Zn substituting for Pd (site 3 of 4) in Pd20Te7 in R-3 (1 in 20) was studied in r²SCAN, where its lattice constant a equals 12.03 Å, its lattice constant c equals 11.18 Å, its mean distance from the doped site to its 10 nearest neighbours equals 2.843 Å and its change in volume per atom equals 0.361 %.
A N substitutional on O in rhombohedral H3OBr in No. 160 (1 out of 9) was studied in r2SCAN+D3(BJ), where its lattice constant a equals 5.036 Å, its lattice constant c equals 8.898 Å, its mean distance from the doped site to its 3 nearest neighbours equals 1.028 Å and its change in volume per atom equals 0.667 %.
Within r²SCAN, a Sn substitutional on Al in cubic Al2Ni6Y3 in No. 229 (1 out of 8) is found to have a lattice constant a of 8.911 Å, a mean distance from the doped site to its 6 nearest neighbours of 2.568 Å and a change in volume per atom of 1.015 %.
A P substitutional on Sb in orthorhombic silver antimony disulfide in No. 62 (1 out of 8) was studied in r²SCAN, where its lattice constant a equals 6.254 Å, its lattice constant b equals 3.860 Å, its lattice constant c equals 15.65 Å, its mean distance from the doped site to its 3 nearest neighbours equals 2.152 Å and its change in volume per atom equals -1.235 %.
Within r²SCAN, a Bi substitutional on Si (next to 7 Co and 1 Pt) in trigonal NiPt2Co3Si3 in No. 156 (1 out of 12) is found to have a lattice constant a of 3.848 Å, a lattice constant c of 9.464 Å, a mean distance from the doped site to its 8 nearest neighbours of 2.521 Å and a change in volume per atom of 3.080 %.
Within r²SCAN, trigonal AlGa2Pt2 in No. 164 is found to have a lattice constant a of 4.246 Å and a lattice constant c of 5.177 Å.
Within r²SCAN, a Sn substitutional on Ga (site 2 of 2) in tetragonal Al3Ga5As8 in No. 115 (1 out of 20) is found to have a lattice constant a of 8.060 Å, a lattice constant c of 5.693 Å, a mean distance from the doped site to its 4 nearest neighbours of 2.619 Å and a change in volume per atom of 1.366 %.
Within r²SCAN, monoclinic Sn3Ca2O8 in No. 12 is found to have a lattice constant a of 11.36 Å, a lattice constant b of 6.349 Å and a lattice constant c of 5.335 Å.
Within r²SCAN, Ni substituting for Cu in L12 AuCu3 in Pm-3m (1 in 24) is found to have a lattice constant a of 3.732 Å, a mean distance from the doped site to its 12 nearest neighbours of 2.625 Å and a change in volume per atom of -0.409 %.
Ta substituting for Zr (14-fold site) in Zr4In2N in I41/amd (1 in 16) was studied in r²SCAN, where its lattice constant a equals 4.380 Å, its lattice constant c equals 28.30 Å, its mean distance from the doped site to its 2 nearest neighbours equals 2.114 Å and its change in volume per atom equals -0.846 %.
orthorhombic AlY4S3 in No. 65 was studied in r²SCAN, where its lattice constant a equals 8.173 Å, its lattice constant b equals 11.40 Å and its lattice constant c equals 3.902 Å.
A Si substitutional on Ga (next to 6 Mg and 3 Sc) in trigonal GaScMg in No. 157 (1 out of 9) was studied in r²SCAN, where its lattice constant a equals 7.015 Å, its lattice constant c equals 4.188 Å, its mean distance from the doped site to its 9 nearest neighbours equals 2.794 Å and its change in volume per atom equals -0.280 %.
Within HSE, Br substituting for F (3-fold site) in Na2CrF4 in P21/c (1 in 16) is found to have a lattice constant a of 3.454 Å, a lattice constant b of 9.915 Å, a lattice constant c of 5.833 Å, a mean distance from the doped site to its nearest neighbour of 2.511 Å and a change in volume per atom of 8.487 %.
A Cl substitutional on Te (8-fold site) in tetragonal PbTl4Te3 in No. 140 (1 out of 12) was studied in r²SCAN, where its lattice constant a equals 8.883 Å, its lattice constant c equals 13.48 Å, its mean distance from the doped site to its 8 nearest neighbours equals 3.392 Å and its change in volume per atom equals -0.454 %.
monoclinic CuScBaTe3 in No. 11 was studied in HSE, where its lattice constant a equals 9.085 Å, its lattice constant b equals 4.333 Å, its lattice constant c equals 9.766 Å, its density equals 5.659 g/cm³, its mean distance to the nearest neighbour equals 2.891 Å and its β of the conventional cell equals 106.3 °.
Within r²SCAN, a Sb substitutional on Pd (10-fold site) in orthorhombic Pd3S in No. 63 (dopant: Sb, 4.17%) is found to have a lattice constant a of 7.369 Å, a lattice constant b of 5.370 Å, a lattice constant c of 6.527 Å, a mean distance from the doped site to its 2 nearest neighbours of 2.679 Å and a change in volume per atom of 2.265 %.
Within r²SCAN, an O substitutional on N in trigonal In2V4CN in No. 164 (1 out of 4) is found to have a lattice constant a of 3.021 Å, a lattice constant c of 13.35 Å, a mean distance from the doped site to its 6 nearest neighbours of 2.037 Å and a change in volume per atom of 0.435 %.
O substituting for Cl (3-fold site) in Na2Mn3Cl8 in R-3m (1 in 16) was studied in GGA-PBEsol, where its lattice constant a equals 7.153 Å, its lattice constant c equals 19.88 Å, its mean distance from the doped site to its 3 nearest neighbours equals 1.967 Å and its change in volume per atom equals -3.197 %.
Within r²SCAN, MgZn3Si2O8 in C2 is found to have a lattice constant a of 9.559 Å, a lattice constant b of 6.960 Å and a lattice constant c of 6.478 Å.
rhombohedral Cr3Nb2Si in No. 166 was studied in r²SCAN, where its lattice constant a equals 4.804 Å and its lattice constant c equals 12.27 Å.
A Mg substitutional on Zn (6-fold site) in hexagonal Zn2Ca in No. 194 (1 out of 24) was studied in r²SCAN, where its lattice constant a equals 5.574 Å, its lattice constant c equals 8.836 Å, its mean distance from the doped site to its 6 nearest neighbours equals 2.790 Å and its change in volume per atom equals 1.710 %.
Within r2SCAN+rVV10, monoclinic NiS6F2 in No. 12 is found to have a lattice constant a of 7.807 Å, a lattice constant b of 11.19 Å and a lattice constant c of 4.055 Å.
A Pt substitutional on Pd (9-fold site) in pašavaite (Pb2Pd3Te2) (1 out of 12) was studied in r²SCAN, where its lattice constant a equals 6.007 Å, its lattice constant b equals 8.650 Å, its lattice constant c equals 6.623 Å, its mean distance from the doped site to its 9 nearest neighbours equals 2.868 Å and its change in volume per atom equals 0.425 %.
Within HSE, a Bi substitutional on Se (site 2 of 2) in triclinic Sc2BaSe4O12 in No. 2 (1 out of 8) is found to have a lattice constant a of 5.401 Å, a lattice constant b of 7.212 Å, a lattice constant c of 8.025 Å, a mean distance from the doped site to its 3 nearest neighbours of 2.017 Å and a change in volume per atom of 1.222 %.
Within GGA-PBEsol, a Mg substitutional on In (site 1 of 2) in tetragonal In3Pt12Mn in No. 123 (1 out of 6) is found to have a lattice constant a of 3.959 Å, a lattice constant c of 15.77 Å, a mean distance from the doped site to its 12 nearest neighbours of 2.790 Å and a change in volume per atom of -0.743 %.
rhombohedral Al4NiCo2Ir in No. 166 was studied in GGA-PBEsol, where its lattice constant a equals 4.084 Å and its lattice constant c equals 20.01 Å.
Within HSE, KRbCa2As2 in P4mm is found to have a lattice constant a of 5.138 Å, a lattice constant c of 7.837 Å, a density of 2.846 g/cm³, a mean distance to the nearest neighbour of 3.114 Å and a mean distance from K to its 14 nearest neighbours of 3.975 Å.
Within GGA-PBEsol, a slab cut parallel to the (10-10) plane of CuPt2SrSi2 (thickness t ≈ 11 Å (ordered-cell indices)) is found to have a lattice constant a of 4.148 Å, a lattice constant b of 7.172 Å, a mean distance to the nearest neighbour of 2.522 Å and a height between the outermost atoms of 9.524 Å.
Sc4Cu2GaAl in R-3m was studied in r²SCAN, where its lattice constant a equals 4.676 Å and its lattice constant c equals 23.04 Å.
Within r²SCAN, a C substitutional on N in rock-salt yttrium(III) nitride in No. 225 (1 out of 16) is found to have a lattice constant a of 4.908 Å, a mean distance from the doped site to its 6 nearest neighbours of 2.479 Å and a change in volume per atom of 0.742 %.
Within r²SCAN, a Br substitutional on O (next to 2 Cu) in orthorhombic CuBa2O3 in No. 71 (1 out of 15) is found to have a lattice constant a of 3.966 Å, a lattice constant b of 4.433 Å, a lattice constant c of 12.86 Å, a mean distance from the doped site to its 2 nearest neighbours of 2.663 Å and a change in volume per atom of 9.881 %.
A Pt substitutional on Ni in tetragonal Ni2YbSi2 in No. 139 (1 out of 10) was studied in r²SCAN, where its lattice constant a equals 3.938 Å, its lattice constant c equals 9.603 Å, its mean distance from the doped site to its 4 nearest neighbours equals 2.399 Å and its change in volume per atom equals 1.624 %.